DFT results

MACE-MPA-0 (machine-learned potential) run on Bi2SeO6 in Ccce, orthorhombic finished: arithmetic mean of the Voigt and Reuss shear moduli = 41.62 GPa, Hill-averaged Young's modulus = 113.2 GPa, Poisson's ratio from the Hill-averaged bulk and shear moduli = 0.360, longitudinal sound velocity vl (polycrystalline) = 5.011 km/s, polycrystalline transverse sound velocity = 2.341 km/s, Debye temperature from elastic wave velocities = 322.5 K
DFT-PBEsol run on SnSi3GeO9 in C2, monoclinic finished: arithmetic mean of the Voigt and Reuss shear moduli = 59.17 GPa, Hill-averaged Young's modulus = 150.7 GPa, highest zone-center phonon frequency of the computed cell = 1069 cm⁻¹, ΔH_mix relative to SnGe4O9 (C2) and SnSi4O9 (C2) = -17.77 meV per atom, Poisson's ratio from the Hill-averaged bulk and shear moduli = 0.274, longitudinal sound velocity vl (polycrystalline) = 6.666 km/s
PET-OMat-S (machine-learned potential) run on TiTa2V3C3 in P3m1, trigonal finished: arithmetic mean of the Voigt and Reuss shear moduli = 80.19 GPa, Hill-averaged Young's modulus = 212.9 GPa, elastic constant C11 = 389.4 GPa, elastic constant C12 = 118.4 GPa, elastic constant C13 = 115.0 GPa, elastic constant C33 = 373.1 GPa
PET-MAD-S 1.6 (machine-learned potential) run on InGaB2As4 in Amm2 finished: arithmetic mean of the Voigt and Reuss shear moduli = 53.44 GPa, Hill-averaged Young's modulus = 132.7 GPa, Poisson's ratio from the Hill-averaged bulk and shear moduli = 0.241, Vickers hardness predicted by an empirical model = 8.069 GPa, longitudinal sound velocity vl (polycrystalline) = 5.347 km/s, polycrystalline transverse sound velocity = 3.122 km/s
PET-OMat-S (machine-learned potential) run on Ag2Ni2AsP in P4mm, tetragonal finished: arithmetic mean of the Voigt and Reuss shear moduli = 9.31 GPa, Hill-averaged Young's modulus = 27.04 GPa, elastic constant C11 = 123.2 GPa, elastic constant C12 = 61.08 GPa, elastic constant C13 = 86.05 GPa, elastic constant C33 = 141.2 GPa
GFN1-xTB (tight binding) run on Al4InNPAs3 in Cm, monoclinic finished: arithmetic mean of the Voigt and Reuss shear moduli = 27.62 GPa, Hill-averaged Young's modulus = 73.04 GPa, Poisson's ratio from the Hill-averaged bulk and shear moduli = 0.322, Vickers hardness predicted by an empirical model = 4.171 GPa, longitudinal sound velocity vl (polycrystalline) = 5.098 km/s, polycrystalline transverse sound velocity = 2.612 km/s
MACE-MPA-0 (machine-learned potential) run on In2Al2PSb2As in Pmm2, orthorhombic finished: arithmetic mean of the Voigt and Reuss shear moduli = 24.09 GPa, Hill-averaged Young's modulus = 63.10 GPa, highest zone-center phonon frequency of the computed cell = 369.3 cm⁻¹, ΔH_mix relative to In2Al2PAs3 (Pmm2) and In2Al2PSb3 (Pmm2) = 18.14 meV per atom, Poisson's ratio from the Hill-averaged bulk and shear moduli = 0.310, Vickers hardness predicted by an empirical model = 3.638 GPa
PET-MAD-S 1.6 (machine-learned potential) run on mercury(II) hexafluorosilicate in R-3, rhombohedral finished: arithmetic mean of the Voigt and Reuss shear moduli = 12.43 GPa, Hill-averaged Young's modulus = 32.84 GPa, elastic constant C11 = 47.48 GPa, elastic constant C12 = 11.87 GPa, elastic constant C13 = 26.35 GPa, elastic constant C33 = 61.70 GPa
MACE-MPA-0 (machine-learned potential) run on Ta3ZrVN5 in P3m1, trigonal finished: arithmetic mean of the Voigt and Reuss shear moduli = 89.59 GPa, Hill-averaged Young's modulus = 245.1 GPa, elastic constant C11 = 567.2 GPa, elastic constant C12 = 223.1 GPa, elastic constant C13 = 149.6 GPa, elastic constant C33 = 609.9 GPa
PET-OMat-S (machine-learned potential) run on Sc4PAsBiSb in P2/m, monoclinic finished: arithmetic mean of the Voigt and Reuss shear moduli = 36.20 GPa, Hill-averaged Young's modulus = 93.28 GPa, highest zone-center phonon frequency of the computed cell = 288.0 cm⁻¹, ΔH_mix relative to Sc4PAsSb2 (P2/m) and Sc4PAsBi2 (P2/m) = -1.277 meV per atom, Poisson's ratio from the Hill-averaged bulk and shear moduli = 0.288, longitudinal sound velocity vl (polycrystalline) = 4.659 km/s
MACE-MPA-0 (machine-learned potential) run on TiNb2TaC3 in R3m (remark: doubtful: the cell is unstable against strain in DFT) finished: arithmetic mean of the Voigt and Reuss shear moduli = 43.77 GPa, Hill-averaged Young's modulus = 123.7 GPa, elastic constant C11 = 453.7 GPa, elastic constant C12 = 173.0 GPa, elastic constant C13 = 149.6 GPa, elastic constant C33 = 315.8 GPa
PET-OMat-S (machine-learned potential) run on Ta4ZnAlN2 in P-6m2, hexagonal finished: arithmetic mean of the Voigt and Reuss shear moduli = 69.83 GPa, Hill-averaged Young's modulus = 185.3 GPa, elastic constant C11 = 224.2 GPa, elastic constant C12 = 131.7 GPa, elastic constant C13 = 154.9 GPa, elastic constant C33 = 309.6 GPa
PET-OMAD-S (machine-learned potential) run on ZrZnAg2 in I-4m2, tetragonal finished: arithmetic mean of the Voigt and Reuss shear moduli = 29.99 GPa, Hill-averaged Young's modulus = 82.78 GPa, elastic constant C11 = 175.2 GPa, elastic constant C12 = 62.45 GPa, elastic constant C13 = 107.7 GPa, elastic constant C33 = 130.7 GPa
PET-OMat-S (machine-learned potential) run on Ru4Ni2AlGa5 in I4mm, tetragonal finished: arithmetic mean of the Voigt and Reuss shear moduli = 77.44 GPa, Hill-averaged Young's modulus = 202.4 GPa, highest zone-center phonon frequency of the computed cell = 305.7 cm⁻¹, ΔH_mix relative to Ru2NiAl3 (P4/mmm) and Ru2NiGa3 (P4/mmm) = 2.316 meV per atom, Poisson's ratio from the Hill-averaged bulk and shear moduli = 0.307, longitudinal sound velocity vl (polycrystalline) = 5.476 km/s
PET-OMat-S (machine-learned potential) run on AlIn3SbAs3 in Pm, monoclinic finished: arithmetic mean of the Voigt and Reuss shear moduli = 23.48 GPa, Hill-averaged Young's modulus = 60.41 GPa, Poisson's ratio from the Hill-averaged bulk and shear moduli = 0.287, Vickers hardness predicted by an empirical model = 3.545 GPa, longitudinal sound velocity vl (polycrystalline) = 3.947 km/s, polycrystalline transverse sound velocity = 2.159 km/s
PET-OMat-S (machine-learned potential) run on PbSiGe2 in Pmm2 finished: arithmetic mean of the Voigt and Reuss shear moduli = 27.07 GPa, Hill-averaged Young's modulus = 68.33 GPa, Poisson's ratio from the Hill-averaged bulk and shear moduli = 0.262, longitudinal sound velocity vl (polycrystalline) = 3.812 km/s, polycrystalline transverse sound velocity = 2.164 km/s, Debye temperature from elastic wave velocities = 237.8 K
SevenNet-l3i5 (machine-learned potential) run on Ba6Bi3IBr2 in C2/m, monoclinic finished: arithmetic mean of the Voigt and Reuss shear moduli = 7.86 GPa, Hill-averaged Young's modulus = 21.07 GPa, Poisson's ratio from the Hill-averaged bulk and shear moduli = 0.340, longitudinal sound velocity vl (polycrystalline) = 2.441 km/s, polycrystalline transverse sound velocity = 1.202 km/s, Debye temperature from elastic wave velocities = 113.7 K
MACE-MPA-0 (machine-learned potential) run on CoIn4 in I4/mmm finished: arithmetic mean of the Voigt and Reuss shear moduli = 16.17 GPa, Hill-averaged Young's modulus = 44.20 GPa, highest zone-center phonon frequency of the computed cell = 188.7 cm⁻¹, Poisson's ratio from the Hill-averaged bulk and shear moduli = 0.367, longitudinal sound velocity vl (polycrystalline) = 3.242 km/s, polycrystalline transverse sound velocity = 1.487 km/s
MACE-MPA-0+D3(BJ) (machine-learned potential) run on AgInSnTe3Se in P1 finished: arithmetic mean of the Voigt and Reuss shear moduli = 12.29 GPa, Hill-averaged Young's modulus = 32.42 GPa, highest zone-center phonon frequency of the computed cell = 201.6 cm⁻¹, ΔH_mix relative to AgInSnTe4 (I-4) and AgInSnSe4 (I-4) = 1.470 meV per atom, Poisson's ratio from the Hill-averaged bulk and shear moduli = 0.319, longitudinal sound velocity vl (polycrystalline) = 2.783 km/s
PET-OMat-S (machine-learned potential) run on Sc6HfZrCu4 in I4/mmm, tetragonal finished: arithmetic mean of the Voigt and Reuss shear moduli = 37.57 GPa, Hill-averaged Young's modulus = 97.47 GPa, highest zone-center phonon frequency of the computed cell = 239.2 cm⁻¹, ΔH_mix relative to Sc3HfCu2 (P4/mmm) and Sc3ZrCu2 (P4/mmm) = 1.645 meV per atom, Poisson's ratio from the Hill-averaged bulk and shear moduli = 0.297, longitudinal sound velocity vl (polycrystalline) = 4.774 km/s
PET-OMat-S (machine-learned potential) run on Y4LaAl5 in P4/mmm, tetragonal finished: arithmetic mean of the Voigt and Reuss shear moduli = 31.93 GPa, Hill-averaged Young's modulus = 81.55 GPa, elastic constant C11 = 74.21 GPa, elastic constant C12 = 53.73 GPa, elastic constant C13 = 53.56 GPa, elastic constant C33 = 79.04 GPa
PET-OMAD-S (machine-learned potential) run on Cd2HgSeTe2 in C2, monoclinic finished: arithmetic mean of the Voigt and Reuss shear moduli = 15.62 GPa, Hill-averaged Young's modulus = 41.05 GPa, Poisson's ratio from the Hill-averaged bulk and shear moduli = 0.314, longitudinal sound velocity vl (polycrystalline) = 2.782 km/s, polycrystalline transverse sound velocity = 1.448 km/s, Debye temperature from elastic wave velocities = 158.5 K
SevenNet-l3i5 (machine-learned potential) run on BaIn2O4 in I41/amd, tetragonal finished: arithmetic mean of the Voigt and Reuss shear moduli = 23.64 GPa, Hill-averaged Young's modulus = 66.02 GPa, Poisson's ratio from the Hill-averaged bulk and shear moduli = 0.396, longitudinal sound velocity vl (polycrystalline) = 4.765 km/s, polycrystalline transverse sound velocity = 1.974 km/s, Debye temperature from elastic wave velocities = 259.4 K
rigid-ion Morse (force field) run on magnesium metasilicate in R3c, rhombohedral finished: arithmetic mean of the Voigt and Reuss shear moduli = 93.39 GPa, Hill-averaged Young's modulus = 243.7 GPa, elastic constant C11 = 423.3 GPa, elastic constant C12 = 174.7 GPa, elastic constant C13 = 97.68 GPa, elastic constant C33 = 324.1 GPa [measured: MgSiO3 (perovskite, Pnma): shear modulus 184.2 GPa (298 K, Voigt-Reuss-Hill average); MgSiO3 (phase not stated): Young's modulus 90 GPa (ceramic)]